ωB97X-D3(BJ) predicts that gaseous Ru(CO)(N2)⁻ (doublet, anion of: carbonyl(dinitrogen)ruthenium) has an E_ZPE of 0.401 eV, a lowest harmonic frequency of 19 cm-1 and a maximum harmonic wavenumber ν̃_max of 2293 cm-1.

ωB97X-D3(BJ) gives gaseous CdO⁻ (doublet, anion of: cadmium monoxide) an E_ZPE of 0.023 eV and an ω_harm of 377 cm-1.

ωB97X-D3(BJ) gives gaseous MoOF (name: fluorooxomolybdenum) an E_ZPE of 0.118 eV.

ωB97X-D3(BJ) predicts that gaseous GeEt2 (name: diethylgermanium) has an E_ZPE of 3.515 eV.

ωB97X-D3(BJ) predicts that gaseous BH(NEt2) (name: (diethylamido)hydridoboron) has an E_ZPE of 4.133 eV.

ωB97X-D3(BJ) predicts that gaseous WF4Cl2⁻ (doublet, anion of: dichlorotetrafluorotungsten) has an E_ZPE of 0.305 eV, a lowest harmonic frequency of 103 cm-1 and a maximum harmonic wavenumber ν̃_max of 687 cm-1.

ωB97X-D3(BJ) predicts that gaseous HfCp2Br⁻ (singlet, anion of: bromobis(cyclopentadienyl)hafnium) has an E_ZPE of 4.552 eV.

ωB97X-D3(BJ) predicts that gaseous MoF2Cl3⁺ (singlet, cation of: trichlorodifluoromolybdenum) has an E_ZPE of 0.264 eV, a lowest harmonic frequency of 80 cm-1 and a maximum harmonic wavenumber ν̃_max of 768 cm-1.

ωB97X-D3(BJ) gives gaseous SnMeBr3⁺ (doublet, cation of: tribromo(methyl)tin) an E_ZPE of 1.065 eV, a lowest harmonic frequency of 60 cm-1 and a maximum harmonic wavenumber ν̃_max of 3206 cm-1.

ωB97X-D3(BJ) predicts that gaseous CH2=CF⁺ (singlet, cation of: 1-fluorovinyl radical) has an E_ZPE of 0.819 eV, a lowest harmonic frequency of 344 cm-1 and a maximum harmonic wavenumber ν̃_max of 3174 cm-1.

ωB97X-D3(BJ) gives gaseous HfCp(NMe2)2 (name: (cyclopentadienyl)bis(dimethylamido)hafnium) an E_ZPE of 6.754 eV.

ωB97X-D3(BJ) gives gaseous GaO(OH)⁻ (doublet, anion of: hydroxooxogallium) an E_ZPE of 0.399 eV.